First-principles data

compound & symmetry & method & theoretical band-gap energy [eV] & measured \\
\hline
SrPu(BO$_{3}$)$_{2}$ & #148 & DFT (r2SCAN) & 1.2 & - \\
Co3Mn3Nb2O16 & P1 & hybrid DFT (HSE06) & 2.6 & - \\
Na$_{3}$Cd$_{2}$PtO$_{6}$ & #12 & DFT (r2SCAN) & 0.0 & - \\
C$_{10}$H$_{5}$ClO$_{3}$ & #2 & hybrid DFT (HSE06) & 3.9 & - \\
Cu$_{2}$NiO$_{2}$ & #15 & DFT (r2SCAN) & 0.5 & - \\
Na$_{3}$Y$_{2}$ScO$_{6}$ & #12 & hybrid DFT (HSE06) & 6.0 & - \\
RbCaICl2 & P4/mmm & hybrid DFT (HSE06) & 5.6 & - \\
LuPb$_{2}$ & #139 & DFT (r2SCAN) & 0.0 & - \\
CaPdSi$_{2}$ & #71 & DFT (r2SCAN) & 0.0 & - \\
SnV2Br6 & C2/m & hybrid DFT (HSE06) & 3.0 & - \\
C$_{32}$H$_{28}$Cl$_{2}$CuN$_{4}$O$_{2}$ & #2 & hybrid DFT (HSE06) & 2.5 & - \\
RbNaScCl$_{5}$ & #15 & hybrid DFT (HSE06) & 5.2 & - \\
arsenopyrite-type OsAsS & - & DFT (r2SCAN) & 1.3 & optical gap 1.3 eV (298 K, approximate value, diffuse reflectance) \\
Bi2SeI & R-3m & hybrid DFT (HSE06) & 0.0 & - \\
BiScO$_{3}$ & #161 & hybrid DFT (HSE06) & 4.3 & - \\
BaYCuTeS2 & Cmcm & r2SCAN+rVV10 & 0.9 & - \\